Q: What does HSE06+D3(BJ)//r²SCAN+rVV10 give for a 4-atom Au cluster on bare AlN(10-10) (lowest form found, unreacted with the surface) (remark: the same calculation in r2SCAN+rVV10 missed its lab check; a larger cell may hold a lower, longer shape)?
A: The binding energy per atom against isolated adatoms (positive if bound) is 0.76 eV, the binding energy per atom against free atoms (positive if bound) is 2.96 eV and the energy to split into adsorbed clusters of 2 and 2 atoms is 0.44 eV.

Q: What does r²SCAN give for In solute at the Σ9(221)[11̄0] STGB in fcc Cu (solute at its minimum-energy site, area per solute 0.77 nm²)?
A: The shortest In-Cu distance from the solute is 2.46 Å, the Bader charge of the In solute is 0.49 e and the Voronoi volume of the In solute is 14.2 Å³.

Q: What does r²SCAN+rVV10//rev-vdW-DF2 give for the reaction TiCpN* + H* → TiN* + CpH* on N/Ti-terminated TiN(100) (remark: this method puts whole depositions too far uphill)?
A: The reaction energy (each species adsorbed separately) is 2.23 eV.

Task: estimate the ωB97M-V//r²SCAN+rVV10 result for the reaction Mo(CO)6 → MoC6O6(NH2)* (in which the surface's Si-N bond parts, with what it took from the surface in brackets) at a full inhibitor layer of butyltrihydroxysilane (bound by Si(nBu)(OH)3 + NH2* → SiC4H11O3* + NH3; 3.4 per nm²) on a-Si₃N₄ with an areal density of 4.3 per nm² for NH₂ and 4.3 per nm² for NH (supercell area of 1.16 nm²) (remark: not checked against measurements; from a constrained structure, not a true saddle; its edge-sharing tetrahedra may be unusually reactive; one patch of a glass that a learned potential made; the slab has a lower form).
Answer: transition-state energy (relative to the separated reactants) 3.85 eV, activation barrier (from the adsorbed state) 4.41 eV and shift of the transition-state energy by the inhibitor (inhibited less uninhibited surface, each at its best site) 2.69 eV

Q: What does r²SCAN with semicore states give for a Zn atom (bonded to 4 O at 1.96 to 2.05 Å) in amorphous phase of In-Ga-Zn-O with 1:1:4 cation stoichiometry (defect-free quenched configuration #3) (remark: such values missed their lab check; a learned potential made the glass)?
A: The quadrupole coupling C_Q of ⁶⁷Zn is 19.8 MHz.

Q: What does r²SCAN give for Mo substituting for Ir at an intrinsic stacking fault (ISF) on (111) in Ir (Fm3̄m)?
A: The Bader charge of Mo (on the site nearest the fault plane) is 1.22 e, the distance from Mo to its nearest atom (on the site nearest the fault plane) is 2.698 Å, the Bader charge of Mo (far from the fault) is 1.22 e, the distance from Mo to its nearest atom (far from the fault) is 2.702 Å and the relaxation volume (far from the fault) is 0.9 Å³.

Task: estimate the PBE0-D3(BJ)//ωB97X-D3(BJ) result for the splitting of TiI(g) into atomic titanium and atomic iodine (remark: not checked against measurements; includes a large, rough spin-orbit shift; a ground state's spin is unsure).
Answer: bond dissociation energy at 0 K 3.34 eV

Q: What does rev-vdW-DF2 give for the band of the Si-H stretch of SiH3 bonded to O (2 modes per cell) at the reacting site after the step Hf-O-H* + SiH3(NiPr2) → Hf-O-SiH3* + HNiPr2 (earlier: HfCl4 binds at O-H and loses Cl as HCl, then H2O replaces the grafted group's Cl with OH, releasing HCl (three times)) on Q³ α-cristobalite SiO₂(101) surface (4.9 SiOH nm⁻²) (simulation cell of 1.6 nm²) (remark: such values missed their lab check in r2SCAN+rVV10; the product may have lower forms)?
A: The harmonic wavenumber (intensity-weighted mean) is 2157 cm-1.